First-principles data

Within optPBE-vdW, CaPt3B in P4mm is found to have an E_form of -0.7 eV atom⁻¹.

Within rigid-ion Morse (force field), ordered Mg0.4Zn0.6O in I4/mmm (+3% (001) biaxial strain) is found to have a volume per atom of 10 A^3/atom.

ordered In0.25Ga0.25Al0.5P in Cm (-1.5% (001) biaxial strain) was studied in PBE0, where its calculated minimum direct band gap equals 3.168 eV.

Within r2SCAN+rVV10, MoGaOI4 in C2 is found to have a magnetic moment of 0.1 μB per atom.

double perovskite Ba2CdWO6 was studied in PBEsol+D3(BJ), where its volume per atom equals 14 A^3/atom.

GeO in P2_1/m was studied in rVV10, where its volume per atom equals 16 A^3/atom.

Within OFR2, B4Al2PSb5 in P3m1 is found to have a density of states within about 0.4 eV of the Fermi energy of 0.126 states/eV per atom.

BaNiBiO6 in P312 (at the lattice parameters of BaPtBiO6) was studied in TM, where its density of states within about 0.2 eV of the Fermi energy equals 0.878 states/eV per atom, its spin polarization ratio near the Fermi energy equals -94.32 % and its maximum local spin moment equals 0.154 Bohr magnetons.

Li2TiCl6 in R-3 was studied in SevenNet-l3i5+D3(BJ) (machine-learned potential), where its bulk elastic modulus equals 21 GPa.

Within DFT-r2SCAN, Rb2GeF2Cl4 in I4/mmm (at the lattice parameters of Cs2GeF2Cl4) is found to have a mean nearest-neighbour distance of 2.426 Å and a mean bond length between the Rb site and its 12 nearest neighbours of 3.595 Å.

Pd2AuIn4 in C2/m was studied in DFT-r2SCAN, where its bulk elastic modulus equals 89 GPa.

Within DFT-PBEsol, Cu4Al in C2/m is found to have a volume per atom of 12 A^3/atom.

AgCuBr6 in P312 was studied in DFT-HSE06 (remark: without LO-TO splitting), where its highest Γ-point phonon frequency equals 189 1/cm.

Within DFT-PBEsol, ScGaCO in R-3m is found to have a bulk elastic modulus of 176 GPa.

Within DFT-PBEsol, LiSrAs in P6_3/mmc is found to have an E_form of -1.0 eV atom⁻¹.

AlB2 in P6/mmm was studied in PET-OMAD-S (machine-learned potential), where its G_H equals 104.8 GPa, its aggregate Young's modulus Y (VRH) equals 264.6 GPa, its c11 equals 564.4 GPa, its c12 equals 97.27 GPa, its c13 equals -0.44 GPa and its c33 equals 394.0 GPa. Experimentally, AlB2 (P6/mmm) has a Young's modulus of 500 GPa (platelet).

Within DFT-PBEsol, BaSrBi2O2Se3 in Cm is found to have a v_t (polycrystal) of 1.814 km/s and a Debye temperature derived from elastic moduli of 205.9 K.

Within OFR2, AuAgCu2 in P4/mmm is found to have an E_form of 0.0 eV atom⁻¹.

Within DFT-PBEsol, YNiMnZn in R3m is found to have a calculated band gap of 0.0 eV.

TiMoN in P4/nmm was studied in HSEsol, where its density of states within about 0.4 eV of the Fermi energy equals 0.407 states/eV per atom.

Within optB86b-vdW, ordered ZrTe0.5S0.5 in Pmc2_1 is found to have an E_form of -1.2 eV atom⁻¹.

Within BEEF-vdW, B8 AlAs is found to have a min. optical phonon freq. at Γ (imag. as negative) of 151.6 1/cm.

Cd2AlBiO6 in R3 was studied in DFT-HSE06, where its min. optical phonon freq. at Γ (imag. as negative) equals 85.34 1/cm.

Within DFT-PBEsol, MnCo2Ge in Fm-3m (+0.8% uniaxial strain along [111]) is found to have a volume per atom of 11 A^3/atom.

Within DFT-PBEsol, Y2La2O in P4/mmm is found to have a volumetric mass density of 6.359 g/cm3, a mean nearest-neighbour distance of 2.645 Å, a cell parameter a of 4.763 Å, a lattice constant c of 5.430 Å and an average first-shell bond length around the La site of 3.414 Å.

Ti3WAl4 in C2 was studied in DFT-PBEsol, where its volume per atom equals 16 A^3/atom.

Within r2SCAN+SOC, YRhBC in P4/nmm is found to have a volume per atom of 13 A^3/atom.

Sc3Ni2Ga in P4/mmm was studied in DFT-PBEsol, where its min. optical phonon freq. at Γ (imag. as negative) equals 98.80 1/cm, its phonon-limited in-plane resistivity ρ_ab at 300 K equals 19.56 μΩ cm, its phonon resistivity ρ_ph parallel to c at T = 300 K equals 36.99 μΩ cm, its total EPC strength λ equals 0.414 and its 300 K electron mean free path equals 4.631 nm.

Within DFT-r2SCAN, rhombohedral BaTiO3 (under 15 GPa) is found to have a c44 of 142.0 GPa, a Poisson's ratio from the Hill-averaged bulk and shear moduli of 0.252, a longitudinal sound velocity v_l (polycrystalline) of 8.200 km/s, a v_t (polycrystal) of 4.721 km/s and a Debye temperature derived from elastic moduli of 683.6 K. Experimentally, BaTiO3 (P4mm) at ambient pressure has a longitudinal speed of sound of 5.5 km/s (sample density 5.6 g/cm3) and a transverse speed of sound of 3160 m/s (298 K, poled ceramic, constant D). Experimentally, BaTiO3 (tetragonal, P4mm) at ambient pressure has a Poisson's ratio of 0.332 (polycrystal, 293 K).

Within DFT (LDA), Mg2SrWO6 in C2/m is found to have a min. optical phonon freq. at Γ (imag. as negative) of -56.23 1/cm.

Within mBEEF, L12 Pt3Al (uniaxial ε_[111] = -2.25%, ε_⊥ = 0) is found to have a calculated band gap of 0.0 eV.

Within DFT (LDA), Hf3N in P6322 is found to have a density of states within about 0.4 eV of the Fermi energy of 0.567 states/eV per atom.